compound & system & method & remark & decadic logarithm of the maximum total rate coefficient for single-step unimolecular decomposition in s⁻¹ at 100 °C \\
\hline
gaseous Al(CH3)Cl2 & 10 Pa in 100 Pa N₂ & unimolecular rate theory on PBE0-D3(BJ) & the same calculation in ωB97M-V missed its lab check on main-group rates & -29.5 \\